Computed values

[r2SCAN] La2NSe (P4/nmm), (103) surface: work function Φ = 2.36 eV
[r2SCAN] (11-2) monoclinic NiTi2S4 surface (C2/m): work function Φ = 4.95 eV
[r2SCAN] (010) orthorhombic Pd4Hg5Sb surface (Cmmm): work function Φ = 4.17 eV
[r2SCAN+rVV10] NiZr19Br19 (R-3), (0001) surface, no spin: work function Φ = 3.39 eV
[r2SCAN] Ti2WNi (Fm-3m), (110) surface, no spin: work function Φ = 4.47 eV
[r2SCAN] (102) tetragonal FePt2 surface (I4/mmm): work function Φ = 4.88 eV
[r2SCAN] (001) tetragonal MgTiON surface (P4/nmm): work function Φ = 1.56 eV
[r2SCAN+rVV10] (10-10) hexagonal CaIn2As2 surface (P63/mmc): work function Φ = 3.60 eV
[r2SCAN+U] (010) orthorhombic GeMoO4 surface (Cmmm): work function Φ = 5.30 eV
[r2SCAN] (001) tetragonal Ta9Nb2Tl surface (P4/nmm): work function Φ = 4.01 eV
[r2SCAN] (131) orthorhombic CrNiB3 surface (Cmcm): work function Φ = 5.02 eV
[r2SCAN] (100) cubic PdGaSn surface (F-43m): work function Φ = 4.44 eV
[r2SCAN] Heusler Ni2TiGa (Fm-3m), (211) surface, no spin: work function Φ = 4.10 eV
[r2SCAN] Zr4CN (I41md), (100) surface: work function Φ = 3.30 eV
[r2SCAN] (01-12) trigonal MnNi2Al3 surface (P-3m1): work function Φ = 4.65 eV
[r2SCAN] (101) orthorhombic Ni3B surface (Pnma), no spin: work function Φ = 4.72 eV
[r2SCAN+rVV10] (10-12) hexagonal PdBi surface (P63/mmc): work function Φ = 4.51 eV
[r2SCAN] (101) orthorhombic ScGe2 surface (Cmcm): work function Φ = 4.03 eV
[r2SCAN+rVV10] (11-24) hexagonal BaW3N6 surface (P63/mcm): work function Φ = 4.90 eV
[r2SCAN] (01-12) trigonal Ni2ZnSn2 surface (P-3m1), no spin: work function Φ = 4.62 eV
[r2SCAN] (010) orthorhombic V3Ni13Cu2 surface (Cmmm): work function Φ = 4.34 eV
[r2SCAN] (10-10) hexagonal ScRhTe surface (P63mc): work function Φ = 3.68 eV
[r2SCAN] (111) orthorhombic TiNiB2 surface (Cmcm), no spin: work function Φ = 4.39 eV
[r2SCAN] (11-22) hexagonal SrWN2 surface (P63/mmc): work function Φ = 2.67 eV